Simulation summary

Mg$_3$IrCu$_2$ [P$\bar{3}$m1], neutral Va$_\text{Mg}$ center (next to 7 Cu, 1 Ir and 6 Mg), 48-atom cell; rev-vdW-DF2; electronic density of states near the Fermi level (within about 0.4 eV) 0.325 states/eV per atom
RuPt2CuAl8 [P422], neutral Ru-on-Pt antisite (next to 8 Al and 2 Cu), 24-atom cell, from the pure elements; r²SCAN; formation energy E$_f$ 0.8 eV
HfZrCu$_3$ (010) surface [Cmcm], 12.6 Å film; optB88-vdW (remark: doubtful: it includes the strain energy of another functional's geometry); surface energy γ 1.9 J/m²
Ca$_2$Fe$_2$Ge$_2$N (010) surface [C2/m], 7.9 Å film; r²SCAN; average nearest-neighbor distance 2.105 Å; distance between the top and bottom atomic planes of the slab 6.113 Å; minimum nearest-neighbour distance 1.676 Å
HfFePtAl (110) surface [F$\bar{4}$3m], 4.4 Å film; r²SCAN (remark: doubtful); degree of spin polarisation around E$_F$ -0.53 %
ScMnRh$_2$ (110) surface [Fm$\bar{3}$m], 4.4 Å film; PBEsol; calculated energy gap 0.0 eV
Sn3S4Se2 [C2/m], sheet, 1 layer; r²SCAN+D3(BJ); calculated minimum vertical band gap 1.333 eV
InGaTe3 [P21/c], (001) surface, 11.0 Å film; PBEsol; electron affinity 4.3 eV
MgZrRhIn [F$\bar{4}$3m], Ta$_\text{Zr}$ center, 1 in 16; BLYP (remark: doubtful: it includes the strain energy of another functional's geometry); substitutional energy 1.3 eV
tetragonal PbTiO3 [P4mm], C substituting for O (1-fold site), 1 in 18; r²SCAN+rVV10; substitutional energy 8.1 eV
SrPd$_2$Ga$_5$ [Immm], Na$_\text{Sr}$ center, 1 in 4; r²SCAN+SOC (remark: doubtful: it includes the strain energy of another functional's geometry); substitutional energy 1.8 eV
Ga$_3$AlN$_4$ [R3m], C$_\text{N}$ center (site 4 of 4), 1 in 16; LDA (remark: doubtful: it includes the strain energy of another functional's geometry); substitutional energy 5.1 eV
Ta$_4$Ir [I4/m]; PBEsol; electronic density of states near the Fermi level (within about 0.4 eV) 0.643 states/eV per atom
BaNiO3 [P63mc], Hf substituting for Ba, 1 in 6; r²SCAN; calculated largest spacing between adjacent energy levels near the Fermi level 1.074 eV; calculated ε(lowest unoccupied) − ε(highest occupied) 0.000 eV
NbSn$_2$Te$_4$Se$_2$ [C2/m]; OFR2; electronic density of states near the Fermi level (within about 0.4 eV) 0.454 states/eV per atom
6R-TaS$_2$, Mo$_\text{Ta}$ center (site 1 of 2), 1 in 8; PET-OMat-S (machine-learned potential) (remark: doubtful: it includes the strain energy of another functional's geometry); substitutional energy 1.3 eV
Mg3Sc3Pd2Au [P-62m], (10-10) surface, 18.7 Å film; HSE12; calculated energy gap 0.0 eV
V$_6$IrAl [Pm$\bar{3}$], Ru$_\text{Ir}$ center, 1 in 4; PBEsol; substitutional energy 0.9 eV
InGa$_2$AlO$_6$ (001) surface [C2/c], 10.4 Å film; PBEsol; electron affinity 5.2 eV
MgCuAs [P63mc], (10-10) surface, 10.6 Å film; PBEsol; work function φ 4.5 eV
Mg2B [P-3m1], (11-20) surface, 7.8 Å film; r²SCAN (remark: doubtful); electronic density of states near the Fermi level (within about 0.2 eV) 0.336 states/eV per atom
HfTa3C2As2 [P3m1]; rev-vdW-DF2 (remark: doubtful: it includes the strain energy of another functional's geometry); enthalpy of formation -0.8 eV atom⁻¹
NiC4N6 [P42/mnm]; PBEsol+DMFT; largest local d moment surviving at long times in the paramagnet 1.777 μB; largest unscreened (instantaneous) d-shell local moment 1.851 μB
SrLaPt$_2$As$_2$ (11$\bar{2}$0) surface [P$\bar{3}$m1], 8.6 Å film; r²SCAN+SOC; electronic density of states near the Fermi level (within about 0.2 eV) 0.765 states/eV per atom
Rb$_2$NaMnO$_4$ (010) surface [P2$_1$/m], 14.9 Å film; r²SCAN+rVV10; total magnetic moment per atom 0.2 μB/atom
MgPb$_2$S$_2$Se [I4/mmm], Sb$_\text{Se}$ center, 1 in 5; r²SCAN (remark: doubtful: the moment doesn't fit the electron count, so bands are partly filled on this k-mesh); net spin magnetic moment per cell 0.704 μB; highest spin magnetic moment among all atomic sites 0.182 μB
CaPdZn2Ge [Imm2], (100) surface, 8.3 Å film; PET-OMAD-S (machine-learned potential); surface energy γ 1.0 J/m²
Sc$_2$PdCu$_2$ (110) surface [I4/mmm], 11.6 Å film; r²SCAN+SOC; work function φ 3.8 eV
SnPbSi$_4$CGe$_5$ [R3]; HSE06; electronic density of states near the Fermi level (within about 0.4 eV) 0.076 states/eV per atom
AuAl (010) surface [Pnma], 3.5 Å film; r²SCAN; work function φ 4.4 eV
Cu$_2$SnBr$_6$, neutral Cu$_\text{Sn}$ center in a sheet, 36-atom cell; GAM; work function φ 6.0 eV
HgZnO$_2$ [I$\bar{4}$2d], Ag$_\text{Hg}$ center, 1 in 8; BEEF-vdW; substitutional energy 0.8 eV